Computed values

At the DFT-r2SCAN level, Ta solute at a Σ17 [001](410) symmetric tilt GB in fcc Cu (substituting for Cu 2.2 Å from the boundary plane, one solute atom per 0.79 nm²) (remark: this method missed its lab check) shows an energy change on moving the solute from a substitutional site in bulk Cu to the segregation site of -0.23 eV.